Calculated properties

When a Ga atom (neighbours O at 1.84, 1.98, 1.98 and 2.01 Å; H at 1.60 Å; nearest metal Ga at 2.92 Å; 1.6 Å from the defect) at an O vacancy holding two H (charge 0; as two H on metals; the missing O was bonded to 3 Ga; nearest metals Ga at 1.6 Å, Ga at 1.8 Å, Ga at 2.7 Å, Ga at 2.8 Å and Ga at 3.4 Å) in non-crystalline Ga<sub>2</sub>O<sub>3</sub> is calculated with LAK on r2SCAN geometries (remark: such values missed their lab check; a learned potential made the glass), the quadrupole coupling C_Q of ⁷¹Ga is 4.7 MHz and the field-gradient asymmetry η is 0.71.
We ran HSE06 on r2SCAN geometries on a Ga atom (bonded to 4 O at 1.80 to 1.90 Å) in low-density amorphous structure of InGaZnO<sub>4</sub> at 5.53 grams per cubic centimetre (quenched structure 7, no defects) (remark: such values missed their lab check; a learned potential made the glass) and found that its quadrupole coupling C_Q of ⁷¹Ga is 34.7 MHz.
When a Ga atom (bonded to 4 O; 3.20 Å from the defect) at interstitial H (charge -1; as a hydroxyl; nearest metals In at 2.6 Å, In at 2.6 Å, In at 3.2 Å, Ga at 3.2 Å and In at 3.3 Å) in amorphous oxide of In and Ga in the atomic ratio 3:1 is calculated with r2SCAN meta-GGA (remark: such values missed their lab check; a learned potential made the glass; it may ionize in a larger cell; metals trap two of the electrons, and in HSE06 such forms are almost never as stable as charge +1), the quadrupole coupling C_Q of ⁷¹Ga is 20.5 MHz and the field-gradient asymmetry η is 0.38.
We ran LAK on r2SCAN geometries on a Ga atom (bonded to 4 O; 3.69 Å from the defect) at an O vacancy holding one H (charge -1; as H on metal; the missing O was bonded to 3 Ga; nearest metals Ga at 1.4 Å, In at 2.1 Å, Zn at 2.4 Å, Ga at 3.3 Å and Ga at 3.4 Å) in amorphous In-Ga-Zn oxide (In:Ga:Zn = 1:3:2) (remark: such values missed their lab check; a learned potential made the glass; metals trap two of the electrons, and in HSE06 such forms are almost never as stable as charge +1; the sign means little, as η is near 1) and found that its quadrupole coupling C_Q of ⁷¹Ga is -9.8 MHz.
We ran r2SCAN meta-GGA on a Ga atom (bonded to 6 O at 1.91 to 2.24 Å) in amorphous In-Ga oxide (In:Ga = 1:5) (defect-free, quenched sample 2) (remark: such values missed their lab check; a learned potential made the glass) and found that its quadrupole coupling C_Q of ⁷¹Ga is -11.7 MHz and its field-gradient asymmetry η is 0.80.
We ran r2SCAN meta-GGA on a Ga atom (bonded to 5 O at 1.84 to 2.11 Å) in amorphous oxide with a metal composition of In:Ga:Zn = 3:2:1 (quenched structure 1, no defects) (remark: such values missed their lab check; a learned potential made the glass) and found that its quadrupole coupling C_Q of ⁷¹Ga is 20.4 MHz and its field-gradient asymmetry η is 0.40.
We ran LAK on r2SCAN geometries on a Ga atom (bonded to 4 O; to 5 O without the defect; 3.82 Å from the defect) at interstitial H (charge -1; as H on metal; nearest metals Ga at 1.5 Å, Ga at 1.8 Å, Ga at 3.0 Å, Ga at 3.1 Å and Ga at 3.2 Å) in amorphous Ga-Zn oxide (Ga:Zn = 5:1) (remark: such values missed their lab check; a learned potential made the glass; usually not the lowest form at this charge) and found that its quadrupole coupling C_Q of ⁷¹Ga is 14.9 MHz.